DFT results

We ran DFT (LDA) on the (110) surface of IrNiCu2 (P4mm) (5.5 Å film) and found that its density of states within about 0.2 eV of the Fermi level is 1.271 states/eV per atom.
When tetragonal AlZn$_3$ (P4/mmm) is calculated with DFT-HSE06, the calculated band gap is 0.00 eV.
When HfPt4In (P21/m) is calculated with vdW-DF-cx, the density of states within about 0.4 eV of the Fermi level is 0.362 states/eV per atom.
When triclinic Al$_2$PdPt$_8$ (P$\bar{1}$) is calculated with DFT-PBEsol, the density of states within about 0.4 eV of the Fermi level is 0.724 states/eV per atom.
We ran HSE12 on monoclinic AsLuP$_3$Te$_4$Y$_7$ (C2) (pair arrangement: intermediate) and found that its density of states within about 0.4 eV of the Fermi level is 0.287 states/eV per atom.
We ran DFT-PBEsol on the (100) surface of IrB (Cmcm) (4.0 Å film) and found that its density of states within about 0.2 eV of the Fermi level is 0.597 states/eV per atom.
When the (001) facet of tetragonal In$_6$LaRh$_4$ (I$\bar{4}$2m) (film 14.9 angstroms in thickness) is calculated with BEEF-vdW, the work function is 4.27 eV.
When the (010) facet of triclinic O$_2$V (P$\bar{1}$) (film 15.0 angstroms in thickness) is calculated with DFT-PBEsol, the density of states within about 0.2 eV of the Fermi level is 0.418 states/eV per atom, the spin polarisation near the Fermi level is 94.82 % and the largest spin moment on one atom is 1.283 μB.
We ran SCAN+rVV10 on the (110) facet of monoclinic Au$_5$Ta (C2/m) (film 11.1 angstroms in thickness) (remark: doubtful: it includes the strain energy of another functional's geometry) and found that its surface energy is 1.56 J/m2.
When tetragonal Cu$_5$Pt$_4$ (I4/mmm) is calculated with MACE-MPA-0 (machine-learned potential), the volume is 13.8 Å³/atom.
When monoclinic ordered In$_{0.6}$Ga$_{0.4}$P (C2) is calculated with HSE06@PBE, the calculated band gap is 1.71 eV.
We ran DFT-r2SCAN on the (010) facet of monoclinic C$_4$HfMoTi$_2$ (C2/m) (film 4.6 angstroms in thickness) and found that its mean distance to the nearest neighbour is 2.082 Å, its distance between the film's outermost nuclei is 3.266 Å and its shortest distance between two atoms is 2.037 Å.
We ran SG4 on Sc3NiAl5 (P-62m) and found that its density of states within about 0.2 eV of the Fermi level is 0.361 states/eV per atom.
We ran DFT-HSE06 on rhombohedral BiLuO$_3$ (R3c) and found that its lattice constant a is 5.996 Å, its lattice constant c is 15.16 Å, its density is 9.119 g/cm³, its mean distance to the nearest neighbour is 2.170 Å and its shortest distance between two atoms is 2.168 Å.
We ran DFT-r2SCAN on tetragonal PdTiZr (P4/mmm) and found that its lattice constant a is 3.188 Å, its lattice constant c is 10.64 Å, its density is 7.537 g/cm³, its mean distance to the nearest neighbour is 2.825 Å and its mean distance from Zr to its 14 nearest neighbours is 3.098 Å.
When the (100) facet of orthorhombic LaNNi$_2$Sb (Cmcm) (film 5.6 angstroms in thickness) is calculated with PET-OMat-S (machine-learned potential), the surface energy is 1.16 J/m2.
When the $\mathrm{P_{N}}$ defect in orthorhombic AlN$_2$Zr$_4$ (Cmcm) (12.5% P-doped) is calculated with r2SCAN+D3(BJ), the density of states within about 0.4 eV of the Fermi level is 0.398 states/eV per atom.
We ran DFT-PBEsol on tetragonal IrPt (I4$_1$/amd) and found that its volume is 14.5 Å³/atom.
We ran DFT-HSE06 on the $\mathrm{Cd_{Al}}$ defect (site 1 of 3) in monoclinic Al$_5$Ru$_6$Ti (C2/m) (on 1 of 15 sublattice sites) and found that its substitution energy is 3.36 eV.
We ran DFT-PBEsol on the (11$\bar{2}$0) facet of hexagonal PPdSr (P6$_3$/mmc) (film 8.2 angstroms in thickness) and found that its density of states within about 0.2 eV of the Fermi level is 0.713 states/eV per atom.
When the (001) facet of monoclinic CrGe$_2$LiO$_6$ (C2/c) (film 5.1 angstroms in thickness) is calculated with HISS, the electron affinity is 3.94 eV.
We ran rVV10 on orthorhombic SSeZr (Cmc2$_1$) and found that its bulk modulus is 36 GPa.
When the (110) facet of tetragonal ScV$_2$ (I4/mmm) (film 9.0 angstroms in thickness) is calculated with DFT-HSE06, the work function is 3.99 eV.
We ran DFT-HSE06 on a neutral S interstitial in MgZn2S3 (I-4m2) (30-atom cell, from the pure elements) (remark: doubtful: it includes the strain energy of another functional's geometry) and found that its formation energy is 1.64 eV.
We ran DFT-PBEsol on a 2D form of Mo$_3$S$_2$Se$_4$ (remark: doubtful) and found that its ionization energy is 5.32 eV.
When trigonal C$_2$Ga$_2$Mo$_3$V (P3m1) is calculated with DFT-r2SCAN, the volume is 12.8 Å³/atom.
We ran DFT-PBEsol on cubic Ir$_3$RhV$_{12}$ (Fm$\bar{3}$) and found that its density of states within about 0.4 eV of the Fermi level is 0.844 states/eV per atom and its energy of mixing from V3Ir and V3Rh in the Pm-3n structure is 0.130 meV/atom.
We ran DFT (LDA) on the (100) surface of V5Cr (Cmmm) (4.1 Å film) and found that its calculated band gap is 0.00 eV.
When the neutral $\mathrm{V_{Ti}}$ defect (site 2 of 2) in tetragonal ordered Hf$_{0.2}$Ti$_{0.8}$C (I4/mmm) (pure-element reservoirs, 50-atom supercell) is calculated with PET-OMat-S (machine-learned potential) (remark: doubtful: the cell's symmetry or starting geometry may have kept it from a lower structure), the formation energy is 8.43 eV.
We ran MN15-L on the neutral $\mathrm{V_{Au}}$ defect (10-fold site) in rhombohedral Al$_2$Au$_4$CaSc (R$\bar{3}$m) (32-atom supercell) and found that its density of states within about 0.4 eV of the Fermi level is 0.400 states/eV per atom.
We ran DFT-PBEsol on the (001) surface of CsVSe2 (C2/c) (8.0 Å film) and found that its surface energy is 0.58 J/m2.
We ran DFT-HSE06 on tetragonal Ag$_2$BeGeSe$_4$ (I$\bar{4}$) and found that its calculated widest gap near the Fermi level is 1.695 eV and its calculated gap between filled and empty levels is 1.695 eV.